Computed values

| Crystal | Case | Theory | Remark | Length of the new Mo-Si bond in the product [Å] | Length of the new Cl-Si bond in the product [Å] |
|---|---|---|---|---|---|
| H-passivated Si(100)-2×1 with each dimer atom bonded to one H | reaction MoO2Cl2 → MoO2Cl* + Cl* (opening one of the surface's Si-Si bonds), in-plane cell area 1.18 nm² | r2SCAN+rVV10 | other bonds change too | 2.59 | 2.10 |